Computed values

Compound; System; Theory; Electron affinity (EA) [eV]; experiment
wurtzite HgTe; (10-10) surface plane, thickness t = 8.0 Å; GGA-PBEsol; 4.21; HgTe (F-43m): electron affinity = 5.5 eV